the reaction Al(Me-amd)(CH3)2* → Al(Me-amd)(CH3)* + CH3* on Ru(10-11) (Me-amd: N,N'-dimethylacetamidinate) was studied in RPBE//rev-vdW-DF2 (remark: the saddle is mainly another motion than the bond's breaking), where its Ea from the adsorbed reactant equals 0.11 eV and its apparent activation energy relative to the gas-phase reactant equals -0.32 eV.